Task: estimate the PBEsol ΔSCF on r2SCAN+rVV10 geometries result for a surface Mo atom (bonded to 10 Mo, and to C and Pt of the adsorbate; level with the adsorbate-free surface's top heavy atom) beside intact adsorbed Pt(MeCp)Me3 on bare Mo(110) surface (surface coverage 0.89 nm⁻²) (remark: its lab check passed, but had no case like this; partly dissociated, with a bond stretched by over 18%).
Answer: core-level Mo 3d5/2 binding energy (from the Fermi level, calibrated to one measured line) 227.84 eV and core-level Mo 3d5/2 binding-energy shift (relative to the substrate's own line) -0.06 eV

Task: estimate the a collision-limit estimate on ωB97M(2)//PBE0-D3(BJ) result for the gas-phase reaction AsH2(NCO) → AsH2 + NCO (remark: not checked against measurements).
Answer: log10 of an upper bound on the high-pressure rate constant in s⁻¹ (200 °C) -17.1, log10 of an upper bound on the high-pressure rate constant in s⁻¹ (300 °C) -11.0 and log10 of an upper bound on the high-pressure rate constant in s⁻¹ (400 °C) -6.8

Q: What does r2SCAN+rVV10 give for t-phase ZrO2 (space group P42/nmc) with 6.25 cation% Ge (polar-phase (111) in-plane lattice, ε∥ = +2%, this phase in its lowest-energy epitaxial orientation, single quasirandom Zr30Ge2O64 supercell) (remark: the tetragonal cell is distorted, and is tetragonal only on average)?
A: The mean Bader charge of Ge is 2.48 e, the mean Bader charge of Zr is 2.69 e and the mean Bader charge of O is -1.34 e.

Q: What does RPBE-D3//r2SCAN+rVV10 give for CO2 on an initially clean (10-10) surface of AlN (molecular adsorption, coverage 1.08 nm⁻²) (remark: not checked against measurements)?
A: The adsorption energy (negative if bound) is -2.19 eV.

Q: What does r2SCAN+rVV10 give for antipolar orthorhombic (Pbca) HfO2 doped with 6.25 cat.% Ce (polar-phase (111) in-plane lattice, ε∥ = +1%, this phase in its lowest-energy epitaxial orientation, single quasirandom Hf30Ce2O64 supercell)?
A: The mean Bader charge of Ce is 2.42 e, the mean Bader charge of Hf is 2.73 e and the mean Bader charge of O is -1.36 e.

Task: estimate the rev-vdW-DF2 result for the H-elimination step cyclo[C(O)CH2CHCHCHCHCH2CH]* → cyclo[C(O)CH2CHCHCHCHCHCH]* + H* on an Cu(111) slab (remark: not checked against measurements).
Answer: reaction energy (each species adsorbed separately) 0.06 eV

Q: What does rev-vdW-DF2 give for the reaction AlI* → Al* + I* on Al/Ni-terminated NiAl(110) precovered with 3.2 I per nm² (0.94 nm² cell) (remark: this method missed its lab check on clean surfaces' barriers; the barrier may be too high, as the path starts above the reactants' lowest state; any barrier to entering the layer is left out; an earlier saddle may be higher)?
A: The energy of the transition state relative to the gas-phase reactant is -1.32 eV.

Q: What does RPBE//rev-vdW-DF2 give for the dissociation of adsorbed Al(CH3)Cl2 into adsorbed Al(CH3)Cl and Cl on Rh(111)?
A: The activation barrier from the adsorbed reactant is 0.13 eV and the energy of the transition state relative to the gas-phase reactant is -0.71 eV.